Calculated properties

crystal; system; functional; remark; infrared intensity gained (per cell, as that of one line of the same height) [km/mol]
OH-terminated α-cristobalite SiO2(101) with 4.9 single Si-OH groups per nm²; gain peak (mostly the O-C stretch of CH3 bonded to O) in the infrared difference spectrum (after less before, reacting groups only, field normal to the surface, 20 cm-1 line width) of the step Hf-O-H* + Ti(OMe)4 → Hf-O-Ti(OMe)3* + MeOH (earlier: HfCl4 binds at O-H and loses Cl as HCl, then H2O replaces the grafted group's Cl with OH, releasing HCl (three times)), A_cell = 1.6 nm²; r²SCAN+rVV10; "not checked against measurements; the product may have lower forms"; 230
H-passivated Si(100)-2×1 surface made up of H–Si–Si–H dimers; gain peak (mostly the twist of CH2 bonded to C and N) in the infrared difference spectrum (after less before, reacting groups only, field normal to the surface, 20 cm-1 line width) of the step Si-H* + Hf(NEt2)4 → Si-Hf(NEt2)3* + HNEt2, A_cell = 1.2 nm²; r²SCAN+rVV10; "not checked against measurements; the product may have lower forms"; 11